| Crystal | Theory | Valence offset (film less substrate) [eV] | Conduction offset (film less substrate) [eV] |
|---|---|---|---|
| film of BaTe₃(001) on GaAs(100) | r2SCAN+rVV10 with HSE06 band edges | -0.486 | -0.409 |